First-principles data

When a freestanding (0001) thin film (t = 1.19 nm) of cobalt (Co) (No. 194) (6 layers of atoms, upper face decorated with ordered chlorine adatoms at an areal density of 9.6 nm⁻²) is calculated with PBEsol, the optimized spacing between layers 1 and 2, counted from the top surface is 1.934 Å, the optimized spacing between layers 2 and 3, counted from the top surface is 1.999 Å and the optimized spacing between layers 3 and 4, counted from the top surface is 1.960 Å. We ran r²SCAN on a freestanding (110) thin film (t = 0.64 nm) of OsAl (No. 221) (3-atomic-layer-thick film) and found that its optimized spacing between layers 1 and 2, counted from the top surface is 2.099 Å and its optimized spacing between layers 2 and 3, counted from the top surface is 2.099 Å. We ran r²SCAN on a freestanding (110) thin film (t = 0.36 nm) of Al2Sc (No. 227) (3-atomic-layer slab with two Al-terminated surfaces) (remark: magnetic here, unlike the bulk, perhaps spuriously) and found that its optimized spacing between layers 1 and 2, counted from the top surface is 1.291 Å and its optimized spacing between layers 2 and 3, counted from the top surface is 1.291 Å. We ran PBEsol on a free-standing 1.21 nm thick (100) film of Ni (Fm-3m) (7 atomic layers) and found that its optimized spacing between layers 1 and 2, counted from the top surface is 1.673 Å, its optimized spacing between layers 2 and 3, counted from the top surface is 1.743 Å and its optimized spacing between layers 3 and 4, counted from the top surface is 1.737 Å. We ran r²SCAN on a freestanding (100) thin film (t = 1.16 nm) of trimolybdenum silicide (Mo3Si) (No. 223) (9 atomic layers thick, with two Mo/Si-terminated surfaces) and found that its optimized spacing between layers 1 and 2, counted from the top surface is 0.884 Å, its optimized spacing between layers 2 and 3, counted from the top surface is 1.440 Å and its optimized spacing between layers 3 and 4, counted from the top surface is 1.097 Å. We ran r²SCAN on a freestanding (001) thin film (t = 3.66 nm) of zirconium trialuminide (Al3Zr) (No. 139) (D0_23 structure, 25-layer slab, both surfaces Al-terminated, cut plane 2.14 Å above the next mixed Al/Zr layer) and found that its optimized spacing between layers 1 and 2, counted from the top surface is 2.087 Å, its optimized spacing between layers 2 and 3, counted from the top surface is 0.052 Å and its optimized spacing between layers 3 and 4, counted from the top surface is 2.060 Å. When a freestanding (01-12) thin film (t = 0.21 nm) of Pt2Al3 (No. 164) (3-atomic-layer-thick film) is calculated with r²SCAN, the optimized spacing between layers 1 and 2, counted from the top surface is 0.021 Å and the optimized spacing between layers 2 and 3, counted from the top surface is 0.021 Å. When a freestanding (111) thin film (t = 1.18 nm) of molybdenum (Mo) (No. 229) (13 layers of atoms, upper face decorated with ordered nitrogen adatoms at an areal density of 5.8 nm⁻²) is calculated with r²SCAN, the optimized spacing between layers 1 and 2, counted from the top surface is 0.893 Å, the optimized spacing between layers 2 and 3, counted from the top surface is 0.733 Å and the optimized spacing between layers 3 and 4, counted from the top surface is 0.952 Å. When a free-standing 3.01 nm thick (11-20) film of Os (P63/mmc) (22 atomic layers) is calculated with r²SCAN (remark: magnetic here, unlike the bulk, perhaps spuriously), the optimized spacing between layers 1 and 2, counted from the top surface is 1.244 Å, the optimized spacing between layers 2 and 3, counted from the top surface is 1.377 Å and the optimized spacing between layers 3 and 4, counted from the top surface is 1.375 Å. We ran r²SCAN on a freestanding (01-11) thin film (t = 1.17 nm) of ditantalum nitride (Ta2N) (No. 164) (15 atomic planes, both surfaces ending in Ta 0.18 Å above the adjacent N plane as cut) and found that its signed vertical separation of layers 1 and 2 from the top after relaxation (negative: layers swapped) is -0.129 Å, its optimized spacing between layers 2 and 3, counted from the top surface is 0.350 Å and its optimized spacing between layers 3 and 4, counted from the top surface is 1.998 Å.